As substituting for Si at the coincidence interface of B20 CoSi(001) with Ta-terminated WC-type TaN(0001), substituting at the Si site of greatest compression, areal density one solute per 1.54 nm², 8:21 cell matching, rotation angle 0°, TaN in-plane strains of -0.5% and -1.5%
functional: r²SCAN
remark: not checked against measurements; an idealized interface, with no sites tried inside the TaN; the host has moments that may be an artifact; the interface was relaxed in a higher electronic state
segregation energy from a substitutional site in bulk CoSi (negative if bound): -0.10 eV

Si substituting for Co at the coincidence interface of B20 CoSi(001) with two sheets of graphene, substituting on the most compressed Co site, one antisite atom per 0.77 nm², matched at 4:15 surface cells, rotated by 15°, graphene strained by 0.8% and -3%
functional: r²SCAN+rVV10
remark: not checked against measurements; an idealized interface, with no sites tried inside the graphene; may not be fully relaxed; the host has moments that may be an artifact; the interface was relaxed in a higher electronic state; the antisite atom relaxes over 1 Å off that site
segregation energy from a substitutional site in bulk CoSi (negative if bound): -1.88 eV

substitutional P on the Co site at the CSL interface of B20-type CoSi(001) against O-terminated α-quartz SiO₂(0001), 1 solute per 1.54 nm², 8:7 surface unit cell match, twist angle 0°, SiO₂ strain 2.9% and 1.8%
functional: r²SCAN
remark: not checked against measurements; an idealized interface, with no sites tried inside the SiO2; the partner has distorted; the host has moments that may be an artifact; the interface was relaxed in a higher electronic state; the solute relaxes over 1 Å off that site
segregation energy from a substitutional site in bulk CoSi (negative if bound) (most stable site): -4.93 eV

Sb occupying Si sites at the coincidence-lattice interface of B20-structured CoSi(001) against Ti-terminated TiN(111), substituting for Si 1.0 Å from the interface plane, one solute atom per 1.15 nm², matched at 6:15 surface cells, rotated by 0°, TiN strained by 1.5% and -2.4%
functional: r²SCAN
remark: not checked against measurements; an idealized interface, with no sites tried inside the TiN; the host has moments that may be an artifact; the interface was relaxed in a higher electronic state
segregation energy from a substitutional site in bulk CoSi (negative if bound): -0.85 eV